DFT results

| crystal | space group | system | theory | remark | result |
|---|---|---|---|---|---|
| metatelluric acid | P2$_1$/c, #14 | - | r2SCAN+rVV10 | - | energy above hull 0.0 meV/atom; cohesive energy 3.71 eV/atom; density 4.87 g/cm³; formation energy with spin-orbit coupling -1.042 eV/atom |
| two-layer pseudowollastonite (calcium metasilicate) | - | Ca vacancy, Wyckoff position 4c at (0.25, 0.25, 0) | r2SCAN with HSE06 band edges | further charges may be stable | unpaired electrons (charge -1) 1; unpaired electrons (charge -2) 0.00 |
| HfZr$_3$O$_8$ | I$\bar{4}$2m, #121 | Al-for-Hf substitution | DD-RSH-CAM | - | transition level above valence band (+3/+2) 1.60 eV; transition level below conduction band (+3/+2) 5.22 eV; transition level above valence band (+2/+1) 1.71 eV; transition level below conduction band (+2/+1) 5.11 eV; transition level above valence band (+1/-1) 2.17 eV; transition level below conduction band (+1/-1) 4.65 eV |
| La$_3$Cu$_3$Bi$_4$ | I$\bar{4}$3d, #220 | Bi vacancy | r2SCAN+rVV10 with HSE06 band edges | - | transition level above valence band (0/-1) 0.17 eV; transition level below conduction band (0/-1) 0.36 eV |
| Mn(H$_2$PO$_4$)$_2$·2H$_2$O | P2$_1$/c, #14 | (11$\bar{1}$) surface, H-terminated, with half a layer of O, O, H, P, H, H$_2$O, O, half a layer of O, H, H, O, O and O beneath | r2SCAN+U+rVV10 | - | filled surface states above valence top 0.11 eV; tensile surface stress averaged over directions 0.5 N/m |
| rhombohedral lanthanum aluminate | - | interstitial Li (Li$_{i}$) diffusion, +1 charge state | RPA+ on HSE06's orbitals | this method missed its lab check | migration barrier (in all three dimensions) 0.65 eV |
| Nd$_7$S$_6$Cl$_9$ | P2/c, #13 | (100) surface, terminated by half a layer of Cl, with Cl and Nd beneath | r2SCAN+rVV10 | 4f levels left out | calculated gap at face 2.41 eV |
| cesium peroxide | Immm, #71 | H interstitial, in the growth limit that most favours this defect | r2SCAN+rVV10 with HSE06 band edges | further charges may be stable | formation energy with Fermi level at valence band top (charge +1) 1.63 eV; formation energy with Fermi level at valence band top (charge 0) 0.94 eV; formation energy with Fermi level at valence band top (charge -1) 2.02 eV |
| Sr3Nb2O7 | I4/mmm | (101) surface, ending in Sr over O, Sr and O and, on the other side, ending in O over Sr and O | r2SCAN | - | mean surface energy 1.13 J/m²; mean tensile surface stress averaged over directions 1.2 N/m |
| trivanadium pentoxide | P2/c, #13 | (001) surface, terminated by 2 O, with 2 V, O, O, 2 V, O, O, 2 V, 2 O, 2 O, 2 O, 2 V and 2 O beneath, from the bulk band edges | r2SCAN+U | - | ionization potential 4.8 eV |
| BiSbTe3 | R3m | Te on Sb's site | HSE06 | further charges may be stable | transition level above valence band (+1/-1) 0.41 eV; transition level below conduction band (+1/-1) 0.23 eV |
| hexagonal BaHfSi3O9 | P-6c2 | K incorporated on the Ba sublattice (K(Ba)), in the growth that favours it most | r2SCAN with HSE06 band edges | further charges may be stable | formation energy with Fermi level in mid gap -0.19 eV |